First-principles data

compound, space group, method, small-sphere absorption in water over the 400–700 nm range [μm²/μm³], small-sphere absorption in water over the 700–1350 nm range [μm²/μm³]
Ti2SbP, R3m, DFT-r2SCAN, 13, 4.9
VPdGa2, #123, DFT-r2SCAN, 12, 3.7